Simulation summary

monoclinic zirconium oxide, N atom occupying an O lattice site adjacent to a Ti atom occupying a Zr lattice site, q = -1, 4-fold coordinated O site, host O–Zr bond lengths 2.15–2.27 Å by r2SCAN meta-GGA => net atomic charge from Bader analysis for one O atom 2.2 Å from the center of the defect -1.25 e, avg. Bader charge (2 O sites, 2.3 Å from defect center) -1.33 e, net atomic charge from Bader analysis for one O atom 2.6 Å from the center of the defect -1.26 e, net atomic charge from Bader analysis for one Zr atom 2.6 Å from the center of the defect 2.60 e, net atomic charge from Bader analysis for one O atom 2.7 Å from the center of the defect -1.34 e, net atomic charge from Bader analysis for one Zr atom 2.8 Å from the center of the defect 2.61 e
α-cristobalite SiO2(101) with 4.9 Q³ silanols/nm², surface O atom (bonded to Si, and to Si of the adsorbate; 0.3 Å below the adsorbate-free surface's top heavy atom) beside the adsorbed product of the step O-SiH3* + N2H4 → O-SiH2(NHNH2)* + H2 (earlier: SiH3(NiPr2) binds at O-H and loses NiPr2 as HNiPr2), θ = 0.61 nm⁻² by r2SCAN on r2SCAN+rVV10 geometries (remark: the product may have lower forms) => O Bader charge (ground state) -1.64 e, final-state partial charge on O from Bader analysis, including the charge of the core hole -0.92 e
alpha-Al2O3 (R-3c), C on O's site next to Ga on Al's site, charge +2 by r2SCAN meta-GGA => net atomic charge from Bader analysis for one O atom 4.4 Å from the center of the defect -1.68 e, net atomic charge from Bader analysis for one O atom 4.7 Å from the center of the defect -1.68 e
monoclinic HfO2(010) between Mo(110) electrodes with 5.6 more O per nm², O atom (bonded to 3 Hf at 2.09 to 2.16 Å and 1 Ti at 2.32 Å; bonded to the added Ti; 4.3 Å into the monoclinic HfO2(010) from the electrode's outer plane) at Ti on Hf's site (3.2 Å into the monoclinic HfO2(010) from the electrode's outer plane) in a stack by r2SCAN meta-GGA (remark: one small model of the interface) => O Bader charge (ground state) -1.35 e, on-site electron population difference, core-hole state minus ground state, in bands within ~1 eV of E_F 0.00
ordered Hf0.5Zr0.5O2 (Pc, no. 7), Al atom occupying a Hf lattice site adjacent to a Ta atom occupying a Hf lattice site, 0 charge state, polar o-phase, Hf and Zr ordered on alternate (001) planes by r2SCAN meta-GGA => net atomic charge from Bader analysis for one O atom 1.0 Å from the center of the defect -1.39 e, net atomic charge from Bader analysis for one O atom 1.6 Å from the center of the defect -1.23 e, O QTAIM charge (single atom, 2.4 Å from the defect centre, lower-valued of 2 site types there) -1.42 e, Bader charge of one O atom 2.4 Å from the defect center (higher value of the 2 types at that distance) -1.29 e, net atomic charge from Bader analysis for one O atom 2.7 Å from the center of the defect -1.43 e, net atomic charge from Bader analysis for one O atom 2.8 Å from the center of the defect -1.37 e
hydroxylated bixbyite In2O3(111) surface with 3.4 bridging OH groups per nm², O atom (in C9H21O3Ti; bonded to C and Ti) of the adsorbed product of the step O-H* + Ti(OiPr)4 → O-Ti(OiPr)3* + iPrOH, θ = 0.56 nm⁻² by r2SCAN on r2SCAN+rVV10 geometries (remark: the product may have lower forms) => O Bader charge (ground state) -1.16 e, final-state partial charge on O from Bader analysis, including the charge of the core hole -0.70 e, adsorbate's uptake of Bader electrons in response to core ionisation (overstates the charge transfer) 0.21
wurtzite zinc(II) oxide (P6_3mc, no. 186), Ag atom occupying a Zn lattice site adjacent to a Ga atom occupying a Zn lattice site, charge 0, atom: O with 1 Ga at 1.82 Å, 2 Zn at 1.96 to 1.97 Å and 1 Ag at 2.37 Å, 1.8 Å from the defect by r2SCAN meta-GGA => net Bader charge on O in the ground state -1.27 e, Bader charge difference Δq of O (defective minus pristine crystal) 0.00 e
hydroxylated monoclinic HfO2(-111), with 2.3 terminal OH and 2.3 bridging OH per nm², surface O atom (bonded to 3 Hf, and to Hf of the adsorbate; 1.2 Å below the adsorbate-free surface's top heavy atom) beside intact adsorbed Hf(OiPr)4, coverage 0.57 per nm² by r2SCAN on r2SCAN+rVV10 geometries => O Bader charge (ground state) -1.35 e, final-state partial charge on O from Bader analysis, including the charge of the core hole -0.82 e
bare (010) face of beta-Ga2O3, surface O atom (bonded to 4 Ga; 1.6 Å below the adsorbate-free surface's top heavy atom) beside intact adsorbed MoF6, θ = 0.73 nm⁻² by r2SCAN on r2SCAN+rVV10 geometries (remark: the surface is metastable, as it has a lower form; partly dissociated, with a bond stretched by over 18%; at best metastable, as a reacted form is lower; a bond of the surface opens) => O Bader charge (ground state) -1.31 e, final-state partial charge on O from Bader analysis, including the charge of the core hole -0.82 e
bare Al(111), O atom (bonded to C and Si, and to Al of the surface) of intact adsorbed Si(OEt)4, coverage 0.91 per nm² by r2SCAN on r2SCAN+rVV10 geometries => O Bader charge (ground state) -1.44 e, final-state partial charge on O from Bader analysis, including the charge of the core hole -0.87 e, adsorbate's uptake of Bader electrons in response to core ionisation (overstates the charge transfer) 0.37
HfSiO4 (I41/amd), Al on Si's site next to a vacancy of O, charge +1 by r2SCAN meta-GGA => net atomic charge from Bader analysis for one O atom 5.3 Å from the center of the defect -1.45 e, net atomic charge from Bader analysis for one O atom 5.5 Å from the center of the defect -1.50 e
bare Cu(100), O atom (in CO; bonded to C) of reacted Mo(CO)6 (split into C5MoO5 (on Cu) and CO (on Cu)), coverage 0.99 per nm² by r2SCAN on r2SCAN+rVV10 geometries (remark: other products may be lower) => O Bader charge (ground state) -1.06 e, final-state partial charge on O from Bader analysis, including the charge of the core hole -0.73 e, adsorbate's uptake of Bader electrons in response to core ionisation (overstates the charge transfer) 1.02
fluorinated anatase TiO2(101), with 5.2 terminal F and 5.2 bridging F per nm², O atom (bonded to H and C; donating an H bond to F) of intact adsorbed HCOOH, θ = 0.86 nm⁻² by r2SCAN on r2SCAN+rVV10 geometries => O Bader charge (ground state) -1.21 e, final-state partial charge on O from Bader analysis, including the charge of the core hole -0.71 e, adsorbate's uptake of Bader electrons in response to core ionisation (overstates the charge transfer) 0.17
bare Ir(111) surface, O atom (bonded to W, and to Ir of the surface) of intact adsorbed WOCl4, θ = 0.98 nm⁻² by r2SCAN on r2SCAN+rVV10 geometries (remark: partly dissociated, with a bond stretched by over 18%; at best metastable, as a reacted form is lower) => O Bader charge (ground state) -0.83 e, final-state partial charge on O from Bader analysis, including the charge of the core hole -0.62 e, adsorbate's uptake of Bader electrons in response to core ionisation (overstates the charge transfer) 0.87
bare Co(0001), O atom (bonded to C, and to 2 Co of the surface) of intact adsorbed tBuCOOH, coverage 1.19 per nm² by r2SCAN on r2SCAN+rVV10 geometries => O Bader charge (ground state) -1.25 e, final-state partial charge on O from Bader analysis, including the charge of the core hole -0.79 e, adsorbate's uptake of Bader electrons in response to core ionisation (overstates the charge transfer) 0.74
rutile GeO2 (P42/mnm), Al on Ge's site next to Sb on Ge's site, charge 0 by r2SCAN meta-GGA => avg. Bader charge (2 O sites, 1.2 Å from defect center) -1.36 e, avg. Bader charge (2 O sites, 2.4 Å from defect center) -1.36 e, avg. Bader charge (2 O sites, 2.5 Å from defect center) -1.30 e, avg. Bader charge (2 O sites, 3.1 Å from defect center) -1.39 e, avg. Bader charge (2 O sites, 3.2 Å from defect center) -1.29 e, avg. Bader charge (2 O sites, 3.7 Å from defect center) -1.30 e
tetragonal stannous oxide, Na atom occupying a Sn lattice site adjacent to an O vacancy, charge +1, atom: O with 3 Sn at 2.13 to 2.18 Å and 1 Na at 2.27 Å, 2.3 Å from the defect by r2SCAN meta-GGA => net Bader charge on O in the ground state -1.32 e, Bader charge difference Δq of O (defective minus pristine crystal) 0.00 e
hydroxylated hexagonal La2O3(0001), with 10.0 OH per nm², surface O atom (bonded to 3 La, and to Hf of the adsorbate; 0.7 Å below the adsorbate-free surface's top heavy atom) beside intact adsorbed HfCl4, coverage 0.83 per nm² by r2SCAN on r2SCAN+rVV10 geometries (remark: one of several forms of this termination; the surface is metastable, as it has a lower form; a bond of the surface opens) => O Bader charge (ground state) -1.32 e
Mo(110)/amorphous Al2O3/Mo(110) with an excess of 6.2 O atoms nm⁻², O atom (bonded to 3 Al at 1.74 to 1.93 Å; 2.8 Å from the defect's centre; 3.1 Å into the amorphous Al2O3 from the electrode's outer plane) at H on O's site (1.0 Å outside the electrode's outer plane) in a stack by r2SCAN meta-GGA (remark: one small model of the interface; the stack has a lower, rebuilt form) => O Bader charge (ground state) -1.72 e, on-site electron population difference, core-hole state minus ground state, in bands within ~1 eV of E_F -0.01
OH- and H-passivated Ge(100)-2×1 (one of each per dimer, OH lining one side of the row and H the other), surface O atom (bonded to H, and to Hf of the adsorbate; 0.2 Å below the adsorbate-free surface's top heavy atom) beside reacted Hf(NMe2)4 (turned into C8H26HfN4O (with H2O from the slab, on Ge and O)), θ = 0.78 nm⁻² by r2SCAN on r2SCAN+rVV10 geometries (remark: other products may be lower) => O Bader charge (ground state) -1.27 e, final-state partial charge on O from Bader analysis, including the charge of the core hole -0.81 e